DFT results

Formula; Symmetry; Case; Theory; Remark; Ionization potential (IP) [eV]
HfSeS; -; sheet; optB88-vdW; -; 6.05
HfO2; Pca21; (100) surface, 5.2 Å film; r²SCAN; -; 7.72
GdCl3; P63/m; (0001) surface, 4.0 Å film; r²SCAN; -; 8.55
theta-Al2O3; C2/m; (100) surface, 11.6 Å film; GGA-PBEsol; -; 6.94
1T-HfS₂; #164; sheet, 1L; HSE06@PBE; -; 6.90
MoSSe; -; sheet; GGA-PBE; doubtful; 5.27
(11-20) MgZnO₂ surface; #166; t_film = 7.5 Å; PBE+D3; -; 4.80
Tl₂O; -; substitutional N on the O site (NO) in a sheet, 11.1% N substitution; r²SCAN; -; 4.74